tetragonal Ta₃V (No. 123) was studied in r2SCAN, where its volume equals 17.0 Å³/atom.